DFT results

When SrMgZn3O5 [Cm] is calculated with r²SCAN (remark: doubtful: the cell and its end members may not have kept one structure), the excess enthalpy over a mechanical mixture of C2/m SrMg4O5 and C2/m SrZn4O5 is -12.11 meV per atom.